Computed values

amorphous In-Ga-Zn oxide (In:Ga:Zn = 2:1:3), O atom (bonded to 1 Ga and 3 Zn; 2.43 Å from the defect) at interstitial H (charge -1; as H on metal; nearest metals Ga at 1.7 Å, Zn at 2.0 Å, Zn at 2.4 Å, Zn at 2.8 Å and Zn at 3.2 Å) by HSE06 on r2SCAN geometries (remark: such values missed their lab check; a learned potential made the glass; usually not the lowest form at this charge; the sign means little, as η is near 1) → C_Q (e²qQ/h) of ¹⁷O 2.81 MHz
low-density non-crystalline InGaZnO4 (mass density 5.24 g/cm³), O atom (bonded to 1 In, 1 Ga and 2 Zn at 1.84 to 2.57 Å), no defects, quench #1 by r2SCAN with semicore states (remark: such values missed their lab check; a learned potential made the glass) → C_Q (e²qQ/h) of ¹⁷O 2.40 MHz
gas-phase reaction HfCl3(NHEt) → HfHCl3 + HN=CHMe by transition-state theory on PBE0-D3(BJ) (remark: not checked against measurements; the saddle lies below the separated products) → log10 of the high-pressure-limit unimolecular rate constant k∞ in s⁻¹ at 200 °C -7.0, log10 of the high-pressure-limit unimolecular rate constant k∞ in s⁻¹ at 300 °C -2.8, log10 of the high-pressure-limit unimolecular rate constant k∞ in s⁻¹ at 400 °C -0.4
dehydrated amorphous SiO2 with strained, exposed Si sites and 1.4 free OH/nm², C atom (in C2H4O; bonded to 3 H and C) of reacted MeCHO (inserted into a surface Si-O bond), adsorbed at an areal density of 0.69/nm² by r2SCAN+rVV10 (remark: one small patch, and a learned potential made the glass; the surface is metastable, as it has a lower form; other products may be lower) → C-H bond distance 1.09 Å, bonded C–C distance 1.50 Å, height z (z = 0 at the top heavy atom of the adsorbate-free surface) 0.6 Å
tetragonal (P42/nmc) ZrO2 with Gd on 12.5% of the cation sites, Ge on 6.25% of the cation sites and compensating vacancies on 3.12% of the O sites, stress-free, one quasi-random Zr26Gd4Ge2O62 cell by DFT-HSE06 (remark: not checked against measurements; the tetragonal cell is distorted, and is tetragonal only on average) → mean high-frequency relative permittivity 4.54
gas-phase ion-pair formation e⁻ + PGMEA → CH3CHOC(O)CH3⁺ + CH2OMe⁻ (rearranged) + e⁻, parent molecule: 1-methoxy-2-propyl acetate by ωB97M-V//ωB97X-D3(BJ) (remark: not checked against measurements) → 0 K thermochemical limit for the reaction 8.37 eV
4H-SiC (P63mc), Cl on C's site next to a vacancy of Si, 4H polytype, charge 0, spin 1/2, on the hexagonal site of C and the quasi-cubic site of Si, about C1 symmetry, nucleus: Si with 4 C at 1.84 to 1.90 Å, 1.84 Å from the atom with the most spin, the lower in isotropic coupling's size of 2 such by r2SCAN on HSE06 geometries (remark: the isotropic part lacks core polarization) → Fermi-contact hyperfine coupling a for silicon-29 26.8 MHz, ²⁹Si dipolar hyperfine coupling T (A∥ = a_iso + 2T) -1.19 MHz
freestanding (001)-oriented ZrO2 thin film 6 cation layers thick, cut from the ferroelectric orthorhombic Pca2_1 phase, polar c axis, 1 HF adsorbed on each surface per 27 Å² cell, surfaces labeled by the as-cut polarization by r2SCAN+rVV10 (remark: not checked against measurements; the film left that phase as it relaxed, and what it became depends on the search) → average Bader charge per cation in cation layer 1 from the P+ surface 2.68 e, average Bader charge per cation in cation layer 2 from the P+ surface 2.67 e, average Bader charge per cation in cation layer 3 from the P+ surface 2.68 e, average Bader charge per cation in cation layer 4 from the P+ surface 2.68 e, average Bader charge per cation in cation layer 5 from the P+ surface 2.68 e, average Bader charge per cation in cation layer 6 from the P+ surface 2.67 e
F_i defect in amorphous In-Ga oxide, cation ratio In:Ga = 1:2, site where it relaxes to a fluoride ion in the -1 charge state, d(F–Ga) = 1.99 Å, d(F–In) = 2.17, 2.26 Å, EF = EC, μ_F = ½E(F2) by DFT-r2SCAN (remark: a learned potential made the glass; not checked against measurements; one site in one model) → E^f (q = -1) -3.06 eV
reaction Al(CH3)2* + CuI* → Al(CH3)2I* + Cu* on Cu(111) by rev-vdW-DF2 (remark: this method puts whole depositions too far uphill) → surface reaction energy ΔE, each adsorbate in its own cell -0.07 eV
reaction CH2C(C)CC(CH)CH2* + O* → CH2C(C)CC(CH)CH* + OH* on the Ru(10-15) surface by rev-vdW-DF2 → length of the breaking C-H bond in the transition state 1.48 Å, length of the forming H-O bond in the transition state 1.19 Å, magnitude of the TS imaginary frequency with the slab atoms held fixed 1426 cm-1, net atomic Bader charges summed over the adsorbate in the transition state -2.00 e, ZPE correction to the forward barrier -0.17 eV
gas-phase reaction WCl5 + SiH(NH2)3 → WHCl4 + SiCl(NH2)3, second reactant: a molecular model of a hydride on nitride; surface modeled: silicon nitride by transition-state theory with Eckart tunneling on r2SCAN-D4//ωB97X-D3(BJ) (remark: not checked against measurements; another of the model's groups binds in the highest saddle, which may lie too low; overstated, as the saddle lies below the reactants; strong spin-orbit coupling is left out) → log10 rate constant (cm3 molecule-1 s-1, 100 °C, high-P limit) -19.4, log10 rate constant (cm3 molecule-1 s-1, 200 °C, high-P limit) -18.8, log10 rate constant (cm3 molecule-1 s-1, 300 °C, high-P limit) -18.4, log10 rate constant (cm3 molecule-1 s-1, 400 °C, high-P limit) -18.1
freestanding (011)-oriented HfO2 thin film 8 cation layers thick, cut from the ferroelectric orthorhombic Pca2_1 phase, polar direction c, 37 Å² surface cell with 2 F⁻ attached to the positive face and 2 O exchanged for F on the negative face by r2SCAN+rVV10 (remark: not checked against measurements; it may have no barrier to the lower form; only metastable) → average Bader charge per cation in cation layer 7 from the P+ surface 2.67 e, average Bader charge per cation in cation layer 8 from the P+ surface 2.60 e
amorphous In-Ga-Zn-O (In:Ga:Zn = 1:1:2), In atom (bonded to 5 O at 2.09 to 2.37 Å), no defects, quench #3 by HSE06 on r2SCAN geometries (remark: such values missed their lab check, which had only other elements; a learned potential made the glass) → indium-115 quadrupolar coupling C_Q -244 MHz
amorphous In-Zn oxide (In:Zn = 1:3), Zn atom (bonded to 4 O; 3.26 Å from the defect) at interstitial H (charge -1; as H on metal; nearest metals Zn at 1.7 Å, Zn at 1.7 Å, Zn at 2.9 Å, In at 2.9 Å and Zn at 3.1 Å) by DFT-r2SCAN (remark: such values missed their lab check; a learned potential made the glass; usually not the lowest form at this charge) → ⁶⁷Zn NQCC (C_Q) -13.2 MHz, quadrupolar asymmetry 0.59
the reaction MoO(OH)Cl2* + H* → MoOCl2* + H2O* on Mo(110) by RPBE//rev-vdW-DF2 (remark: the saddle is only one stage's, and another may be higher; DFT didn't follow the whole path; further bonds break past the saddle) → ETS − EIS, with the reactants adsorbed separately as the initial state 1.16 eV
LaScO3 in its perovskite form, film with +2% biaxial strain in the (111) plane, P21/c symmetry, pseudocubic frame with a ≤ b ≤ c, single-domain state at constant strain and 0 K by r2SCAN+rVV10 with PBEsol's Born charges and ε∞ (remark: not checked against measurements) → effective out-of-plane k value over ±1 MV/cm 30.9, out-of-plane induced polarization at 1 MV/cm 2.64 μC/cm2, stored energy density at an out-of-plane field of 1 MV/cm 1.32 J/cm³
wurtzite GaN alloyed with Lu at 33.3% of the cation sites, (0001) growth plane, -2% biaxial strain, disorder represented by a single quasi-random Ga32Lu16N48 supercell by DFT-r2SCAN (remark: not checked against measurements) → √(C33^D/ρ) 5.93 km/s
a free-standing (010) film of 6 cation layers cut from monoclinic (P21/c) Hf0.5Zr0.5O2, Hf and Zr in alternate planes, in-plane lattice relaxed, with areas as cut, bare by r2SCAN+rVV10 (remark: not checked against measurements) → surface energy per unit area (mean of both faces) 1.64 J/m², excess energy over the monoclinic bulk crystal (space group P21/c) 453.1 meV per cation, absolute electrostatic potential energy difference between the vacuum regions on either side of the slab 0.03 eV
the gas-phase reaction Nb(iBu)Cl4 → NbCl4 + iBu by CCSD(T)//PBE0-D3(BJ) (remark: not checked against measurements) → bond dissociation enthalpy (BDE) at 298 K 167.9 kJ mol⁻¹
the reaction SiH3Cl* → SiH3* + Cl* on Si-terminated C54-TiSi2(111) precovered with 8.8 Si per nm², 1.36 nm² cell by RPBE//rev-vdW-DF2 → reverse barrier referenced to the products adsorbed separately 1.27 eV, transition-state energy relative to the gas-phase reactant 0.98 eV
cubic RuAl (ruthenium monoaluminide) (Pm-3m), palladium diffusing by the vacancy mechanism, replacing ruthenium, paired with a vacancy on the Ru sublattice, rich limits from elemental solids or vacancy formation energy falling to zero, secondary compounds ignored by DFT-r2SCAN (remark: this method missed its lab check; diffusion in real samples may be far faster) → diffusion activation energy at the equilibrium vacancy concentration under Ru-rich conditions 3.92 eV, diffusion activation energy at the equilibrium vacancy concentration under Al-rich conditions 2.50 eV
surface-bound CH on the (211) facet of iridium, 1.09 nm² of surface per periodic cell by RPBE//rev-vdW-DF2 → average formation energy per adsorbate at a coverage of 0.9 nm⁻², relative to gas-phase CH4 and H2 0.81 eV, average formation energy per adsorbate at a coverage of 3.7 nm⁻², relative to gas-phase CH4 and H2 0.92 eV, average formation energy per adsorbate at a coverage of 5.5 nm⁻², relative to gas-phase CH4 and H2 0.94 eV, average formation energy per adsorbate at a coverage of 7.3 nm⁻², relative to gas-phase CH4 and H2 1.05 eV, average formation energy per adsorbate at a coverage of 9.1 nm⁻², relative to gas-phase CH4 and H2 1.17 eV, average formation energy per adsorbate at a coverage of 11.0 nm⁻², relative to gas-phase CH4 and H2 1.29 eV
amorphous Si3N4 with 4.3 NH2 and 4.3 NH per nm², F atom (bonded to Si of the surface) of reacted hexafluorobutadiene (split into C4F5 (on N) and F (on Si)), coverage 0.86 per nm² by PBEsol ΔSCF on r2SCAN+rVV10 geometries (remark: not checked against measurements; one small patch, and a learned potential made the glass; the surface is metastable, as it has a lower form; other products may be lower) → F 1s XPS chemical shift with respect to the F atom of gas-phase C4F6 that is bound to C and lies 1.31 Å from its non-hydrogen neighbour -5.12 eV
Sn_2 on α-Al2O3(0001) with 15.3 μ-OH per nm² (hydroxylated surface), lowest-energy geometry found, no chemical reaction with the support by r2SCAN+rVV10 (remark: this method missed its lab check) → binding energy per atom relative to isolated adatoms (positive = bound) 0.70 eV, dissociation energy for loss of one atom as an isolated adatom 1.39 eV, Eb/n relative to isolated gas-phase atoms (positive = bound) 2.07 eV
YAG (yttrium aluminum garnet) (Ia-3d), nickel-on-aluminum substitution (Ni_Al), at the 16a Wyckoff position with 6 O nearest neighbours, average distance 1.92 Å by DFT-r2SCAN → nickel Bader net charge at a total defect charge of +1 1.63 e, nickel Bader net charge at a total defect charge of 0 1.51 e, nickel Bader net charge at a total defect charge of -1 1.32 e
Ir(001)/P4mm-BaTiO3(001)/Ir(001) junction in short circuit, 17 cation planes thick, ending in TiO2, fcc Ir strained to fit the film, abrupt single-domain model by RPBE on r2SCAN+rVV10 geometries (remark: the same calculation in HSE06 missed its lab check; carriers spilled into the film in r2SCAN+rVV10, so barriers and fields reflect a pinned band edge, not the interface) → electron barrier height for polarization directed away from the interface 0.29 eV, EC − EF at the interface that the polarisation points towards -0.33 eV, hole Schottky barrier height with polarization pointing away from the interface 1.60 eV, hole SBH at the interface on the head side of the polarization vector 2.21 eV
surface step RuO(OH)(ads) → RuO(ads) + OH(ads) on CsCl-structured RuSi(110) with mixed Ru/Si termination by optB88-vdW//rev-vdW-DF2 (remark: the same calculation in rev-vdW-DF2 missed its lab check) → forward activation barrier from the adsorbed reactant 0.66 eV
bixbyite yttrium(III) oxide, nitrogen-on-oxygen substitution (N_O) by DD-RSH-CAM (remark: this method missed its lab check on levels) → zero-phonon line energy E_ZPL for capture of a hole by the defect with charge -1 3.66 eV, reorganization energy for hole capture by the q = -1 defect 1.18 eV, avg. phonon energy (h⁺ capture at q = -1) 54 meV, lower bound on the electron–phonon coupling strength (Huang–Rhys S) for hole capture at defect charge -1 22.0, classical NMP hole-capture barrier (initial charge state -1) 1.31 eV, PL band maximum ħω_max for radiative capture of a VBM hole in charge state -1 2.49 eV
ZrO2 in the polar orthorhombic (Pca2₁) phase with anion-site N (3.12%) and compensating vacancies on 1.56% of the O sites, Zr32O61N2 cell at zero stress, coherent polarization reversal along the Pbcm pathway, O ions moving across the cation planes by DFT (LDA) (remark: the same calculation in r2SCAN+rVV10 missed its lab check; real films switch at far lower fields) → intrinsic coercive field for forward switching, from the steepest slope of the energy path 16.5 MV/cm, intrinsic coercive field from max. dE/dP along the path, backward switching 16.5 MV/cm
anatase TiO2(001) surface hydroxylated with 4.7 singly coordinated (terminal) OH per nm², reaction O-H* + InMe3 → O-InMe2* + CH4 (first ligand exchange), cell cross-section 1.28 nm² parallel to the surface by r2SCAN+rVV10 (remark: other bonds change too) → interatomic distance of the newly created In-O bond in the reaction product 2.23 Å
amorphous In-Ga-Zn oxide (In:Ga:Zn = 1:4:1), O atom (bonded to 2 In and 1 Ga; 3.02 Å from the defect) at interstitial H (charge +1; as a hydroxyl; nearest metals Ga at 2.5 Å, In at 2.7 Å, Ga at 2.8 Å, In at 3.1 Å and Ga at 3.2 Å) by HSE06 on r2SCAN geometries (remark: such values missed their lab check; a learned potential made the glass) → C_Q (e²qQ/h) of ¹⁷O 4.68 MHz